{"formula": "AuFePd2", "sg": "R-3m, rhombohedral", "xc": "PBEsol+DMFT", "largest lasting moment of a d shell in the paramagnet [μB]": 2.830, "largest instantaneous moment of a d shell [μB]": 2.952}
{"formula": "β-SeSn", "sg": "Cmcm, orthorhombic", "case": "under biaxial strain of +1.5% in the (001) plane", "xc": "r2SCAN+rVV10", "strain normal to the (001) plane [%]": -0.873}
{"formula": "Hf3PtSe8", "sg": "P1", "case": "P1 order", "xc": "rev-vdW-DF2", "volume [Å³ per atom]": 24}
{"formula": "NiAgPd2Sn2", "sg": "P3m1", "xc": "MACE-MPA-0 (machine-learned potential)", "remark": "without LO-TO splitting", "highest zone-center phonon [cm⁻¹]": 170}